DFT results

BaNiTe2 (space group P4/nmm)
functional: r²SCAN+rVV10
formation enthalpy: -1.08 eV/atom

MgTiO(PO4)F (space group P212121)
functional: DFT (PBEsol)
formation enthalpy: -2.82 eV/atom

MgTa2O6 (space group P-31m)
functional: PBE0
formation enthalpy: -2.91 eV/atom

NaCa2N (space group P-3m1)
functional: DFT-LDA
formation enthalpy: -0.75 eV/atom

LaRh6Si4 (space group P-6m2)
functional: r2SCAN meta-GGA
formation enthalpy: -1.03 eV/atom

calcium hexafluoroplumbate(IV) (space group R-3)
functional: r2SCAN meta-GGA
formation enthalpy: -2.91 eV/atom

NaBN (space group Pma2)
functional: r²SCAN+rVV10
formation enthalpy: -0.86 eV/atom

Zr3TiGe2O12 (space group C2)
functional: PBE0
formation enthalpy: -2.92 eV/atom

RbBaAs (space group P6_3/mmc)
functional: HSE06+D3
formation enthalpy: -0.99 eV/atom

BiPdTe (space group P-3m1)
functional: r²SCAN+rVV10
formation enthalpy: -0.28 eV/atom

CaGaSi (space group P6_3/mmc)
functional: r2SCAN meta-GGA
formation enthalpy: -0.53 eV/atom

Na2BaSn (space group Pmmn)
functional: r2SCAN meta-GGA
formation enthalpy: -0.43 eV/atom